{"formula": "cubic SrF2", "sg": "Fm-3m", "case": "on the r2SCAN structure", "xc": "G0W0 and the Bethe-Salpeter equation, for the lowest exciton, which may be dark or indirect", "remark": "estimated for the indirect exciton, with the direct one at 9.90 eV", "computed optical gap E_opt [eV]": 9.78}
{"formula": "scheelite SrWO4", "sg": "I41/a", "case": "on the r2SCAN structure", "xc": "G0W0 and the Bethe-Salpeter equation, for the lowest exciton, which may be dark or indirect", "computed optical gap E_opt [eV]": 5.20}
{"formula": "Cs2Ba3(P2O7)2", "sg": "P212121", "case": "r²SCAN-relaxed geometry", "xc": "G0W0 and the Bethe-Salpeter equation, for the lowest exciton, which may be dark or indirect", "computed optical gap E_opt [eV]": 7.24}
{"formula": "MgAl2O4 spinel", "case": "r²SCAN-relaxed geometry", "xc": "r²SCAN with independent particles and HSE06's gap, where absorption reaches 1 per μm", "computed optical gap E_opt [eV]": 7.19}